Computed values

Q: What does DFT-r2SCAN give for Zr on the Sr site (ZrSr) in tetragonal perovskite HfSrO3 (on 1 of 8 sublattice sites)?
A: The substitution energy E_sub is 4.43 eV.

Task: estimate the r2SCAN+SOC result for Sn on the Ga site (SnGa) in GaPtRh2Sc4 (space group #166) (on 1 of 4 sublattice sites) (remark: doubtful: it includes the strain energy of another functional's geometry).
Answer: substitution energy E_sub 0.39 eV

Task: estimate the DFT-PBEsol result for As on the Ge site (AsGe) in PtPdGe (space group #186) (on 1 of 12 sublattice sites).
Answer: substitution energy E_sub 0.52 eV

Q: What does DFT-r2SCAN give for Na on the Ca site (NaCa) (site 1 of 2) in Al3Ca2Si4 (space group #4) (on 1 of 8 sublattice sites)?
A: The substitution energy E_sub is 1.07 eV.

Q: What does DFT (LDA) give for Ge on the Al site (GeAl) (next to 1 As and 3 P) in Al3B2P4As (space group #8) (on 1 of 21 sublattice sites) (remark: doubtful: it includes the strain energy of another functional's geometry)?
A: The substitution energy E_sub is 1.45 eV.

Task: estimate the DFT-PBEsol result for O on the S site (OS) (site 2 of 3) in orthorhombic ZnCu2SiS4 (on 1 of 16 sublattice sites).
Answer: substitution energy E_sub -1.38 eV

Q: What does DFT-r2SCAN give for Sb substituting for Hf in Hf2TiSe4Te2 (space group C2/m) (1 in 6) (remark: doubtful: it includes the strain energy of another functional's geometry)?
A: The substitution energy E_sub is 3.74 eV.

Task: estimate the r2SCAN+SOC result for Cl on the S site (ClS) (site 2 of 4) in Sn3ZrS6Te2 (space group #8) (on 1 of 12 sublattice sites) (remark: doubtful: it includes the strain energy of another functional's geometry).
Answer: substitution energy E_sub -0.64 eV

Task: estimate the AM05 result for Re on the Cu site (ReCu) (site 1 of 2) in kesterite ZnCu2GeS4 (on 1 of 10 sublattice sites) (remark: doubtful: it includes the strain energy of another functional's geometry).
Answer: substitution energy E_sub 3.31 eV

Q: What does optPBE-vdW give for In on the Pb site (InPb) (next to 3 S and 3 Se) in Pb5S2Se2Te (space group #8) (on 1 of 15 sublattice sites) (remark: doubtful: it includes the strain energy of another functional's geometry)?
A: The substitution energy E_sub is 0.69 eV.

Q: What does DFT-r2SCAN give for Al substituting for Cd in CdHg2SeTe2 (space group I-4m2) (1 in 5) (remark: doubtful)?
A: The substitution energy E_sub is 0.22 eV.

Q: What does DFT-HSE06 give for Si on the As site (SiAs) (site 1 of 3) in Ga5PAs3Sb (space group #160) (on 1 of 12 sublattice sites) (remark: doubtful: it includes the strain energy of another functional's geometry)?
A: The substitution energy E_sub is 1.30 eV.

Task: estimate the r2SCAN+rVV10+SOC result for S on the Se site (SSe) (site 3 of 7) in Mo3TiSe7Te (space group #1) (on 1 of 14 sublattice sites) (remark: doubtful: it includes the strain energy of another functional's geometry).
Answer: substitution energy E_sub -0.39 eV

Task: estimate the DFT-HSE06 result for Si substituting for Ge (next to 4 Ni, 1 Pd and 4 Pt) in PdPtNi2Ge2 (space group P4mm) (1 in 8).
Answer: substitution energy E_sub -0.72 eV

Q: What does DFT-PBEsol give for Sn on the Al site (SnAl) (site 3 of 6) in Al6Cu3Ru (space group #156) (on 1 of 24 sublattice sites)?
A: The substitution energy E_sub is 0.66 eV.

Task: estimate the DFT-PBEsol result for Cu on the Zn site (CuZn) in ZnAuCsTe2 (space group #12) (on 1 of 6 sublattice sites).
Answer: substitution energy E_sub 1.15 eV

Task: estimate the r2SCAN+SOC result for Zr substituting for Sr in SrPd4Ag (space group F-43m) (1 in 4).
Answer: substitution energy E_sub -0.31 eV

Task: estimate the DFT-HSE06 result for Bi on the Cd site (BiCd) (next to 1 Se and 3 Te) in Cd2SeTe (space group #156) (on 1 of 16 sublattice sites) (remark: doubtful: it includes the strain energy of another functional's geometry).
Answer: substitution energy E_sub 2.52 eV

Q: What does PET-OMat-S (machine-learned potential) give for Fe on the Mn site (FeMn) (site 1 of 2) in Rh2Mn3Se8 (space group #12) (on 1 of 6 sublattice sites) (remark: not the ground state)?
A: The substitution energy E_sub is 0.91 eV.

Task: estimate the DFT-PBEsol result for Sr on the In site (SrIn) in chalcopyrite InCuTe2 (on 1 of 8 sublattice sites) (remark: doubtful).
Answer: substitution energy E_sub -1.26 eV

Task: estimate the PET-MAD-S 1.6 (machine-learned potential) result for In on the Zn site (InZn) (next to 5 Ir, 1 Sr and 4 Zn) in Zn7Ir5Sr (space group #5) (on 1 of 14 sublattice sites).
Answer: substitution energy E_sub 0.25 eV

Task: estimate the DFT-HSE06 result for Co on the Ga site (CoGa) (site 2 of 2) in beta-Ga2Se3 (on 1 of 12 sublattice sites) (remark: doubtful: it includes the strain energy of another functional's geometry).
Answer: substitution energy E_sub 1.04 eV

Q: What does DFT-HSE06 give for Ba substituting for Ca in CaWO4 (space group C2/c) (1 in 4)?
A: The substitution energy E_sub is 0.48 eV.

Q: What does DFT-r2SCAN give for W substituting for Y in YVO4 (space group I41/amd) (1 in 6) (remark: doubtful: it includes the strain energy of another functional's geometry)?
A: The substitution energy E_sub is 8.68 eV.

Q: What does DFT-r2SCAN give for Se on the Te site (SeTe) (next to 4 Ba and 2 La) in LaBaTe2 (space group #123) (on 1 of 16 sublattice sites)?
A: The substitution energy E_sub is -0.60 eV.

Q: What does DFT-PBEsol give for Sb on the S site (SbS) (4-fold site) in AgBS2 (space group #161) (on 1 of 12 sublattice sites)?
A: The substitution energy E_sub is 2.25 eV.

Q: What does DFT-HSE06 give for Zr on the vanadium site (Zr_V) in V2TaGe6 (space group #21) (on 1 of 8 sublattice sites)?
A: The substitution energy E_sub is -0.97 eV.

Q: What does DFT-r2SCAN give for Ni on the Co site (NiCo) in CoRhMnSi (space group #216) (on 1 of 8 sublattice sites)?
A: The substitution energy E_sub is 0.08 eV.

Task: estimate the r2SCAN+D4 result for Cl on the O site (ClO) in AlLa2SrO (space group #10) (on 1 of 6 sublattice sites).
Answer: substitution energy E_sub 3.75 eV

Task: estimate the DFT-r2SCAN result for Ag on the Si site (AgSi) in SiC2N4 (space group #224) (on 1 of 4 sublattice sites).
Answer: substitution energy E_sub 7.67 eV

Q: What does WC give for Hf substituting for Ta in Ta3Ni (space group Pm-3n) (1 in 24) (remark: doubtful: it includes the strain energy of another functional's geometry)?
A: The substitution energy E_sub is -0.08 eV.

Task: estimate the PET-OMat-S+D3(BJ) (machine-learned potential) result for P on the C site (PC) (site 2 of 2) in C3N (space group #65) (on 1 of 24 sublattice sites).
Answer: substitution energy E_sub 3.08 eV